First-principles data

| formula | symmetry | case | lab value | method | result |
|---|---|---|---|---|---|
| In2Te2S | No. 8 | Cd_In (next to 1 S and 3 Te), on 1 of 12 sublattice sites | - | GGA-PBE | unit-cell parameter a 14.40 angstrom; length of lattice vector b 4.188 angstrom; lattice parameter c 6.236 angstrom; average distance from the dopant site to its 4 nearest neighbors 2.775 angstrom; relative change in volume per atom -0.779 % |
| ZnCdO2 | - | slab model of the (110) surface, approximately 9 Å thick, {100} in cubic notation | - | GGA-PBE | unit-cell parameter a 4.586 angstrom; length of lattice vector b 4.604 angstrom; nearest-neighbor distance averaged over all atoms 2.192 angstrom; vertical height h between the lowest and highest atoms 7.056 angstrom |
| Ti2GeSi3 | No. 5 | - | - | GGA-PBE | unit-cell parameter a 4.875 angstrom; length of lattice vector b 8.378 angstrom; lattice parameter c 4.954 angstrom; ρ 4.758 g/cm^3; nearest-neighbor distance averaged over all atoms 2.569 angstrom; conventional unit cell angle β 119.4 deg |
| PdTe2 (palladium ditelluride) | No. 205 | Br_Te, dopant: Br, 3.12% | - | GGA-PBE | unit-cell parameter a 6.707 angstrom; average distance from the dopant site to its 4 nearest neighbors 3.018 angstrom; relative change in volume per atom 0.789 % |
| Sn4Ge3 | No. 12 | - | - | GGA-PBEsol | unit-cell parameter a 13.11 angstrom; length of lattice vector b 4.214 angstrom; lattice parameter c 6.807 angstrom; ρ 6.841 g/cm^3; nearest-neighbor distance averaged over all atoms 2.878 angstrom; conventional unit cell angle β 116.5 deg |
| Ga4TeSe2S | No. 156 | P_Se (site 1 of 2), on 1 of 8 sublattice sites | - | r2SCAN+D3(BJ) | unit-cell parameter a 3.785 angstrom; lattice parameter c 16.01 angstrom; average distance from the dopant site to its 3 nearest neighbors 2.317 angstrom; relative change in volume per atom -1.722 % |
| TaMoS4 | No. 187 | W_Mo, on 1 of 4 sublattice sites | - | PBE+D3(BJ) | unit-cell parameter a 3.228 angstrom; lattice parameter c 12.02 angstrom; average distance from the dopant site to its 6 nearest neighbors 2.415 angstrom; relative change in volume per atom 0.091 % |
| Cu6TaNbTe8 | No. 111 | - | - | GGA-PBEsol | unit-cell parameter a 5.862 angstrom; lattice parameter c 11.72 angstrom |
| simple cubic Ge | Pm-3m | - | Ge (diamond, Fd-3m): density 5.32 g/cm³ (298 K) | GGA-PBE | unit-cell parameter a 2.711 angstrom; ρ 6.053 g/cm^3; nearest-neighbor distance averaged over all atoms 2.711 angstrom; mean nearest-neighbour (NN) distance of germanium for a coordination number of 6 2.711 angstrom |
| 2H-tungsten(IV) sulfide | - | +2% biaxial strain in the (0001) plane | unstrained WS2 (C7, P63/mmc): a = 3.16, c = 12.3 Å | PBE+D3(BJ) | unit-cell parameter a 3.217 angstrom; lattice parameter c 12.06 angstrom |
| Cs4Cl3Br | No. 47 | - | - | DFT-LDA | unit-cell parameter a 4.021 angstrom; length of lattice vector b 5.696 angstrom; lattice parameter c 11.36 angstrom |
| NaLiTaNbO6 | R3 | - | - | GGA-PBEsol | unit-cell parameter a 5.281 angstrom; lattice parameter c 14.84 angstrom |
| Li4NF | No. 88 | O_N, on 1 of 8 sublattice sites | - | GGA-PBEsol | unit-cell parameter a 4.854 angstrom; lattice parameter c 9.846 angstrom; average distance from the dopant site to its 8 nearest neighbors 2.080 angstrom; relative change in volume per atom 0.787 % |
| Si2CGe | No. 156 | - | - | GGA-PBE | unit-cell parameter a 3.486 angstrom; lattice parameter c 11.80 angstrom |
| Cd5HgZn2Se8 | P3m1 | Sb substituting for Cd (site 5 of 5), 6.67% Sb | - | GGA-PBE | unit-cell parameter a 4.326 angstrom; lattice parameter c 28.46 angstrom; average distance from the dopant site to its 4 nearest neighbors 2.820 angstrom; relative change in volume per atom 1.559 % |
| Ga2AlAs3 | No. 1 | - | - | GGA-PBEsol | unit-cell parameter a 4.024 angstrom; length of lattice vector b 6.969 angstrom; lattice parameter c 10.63 angstrom |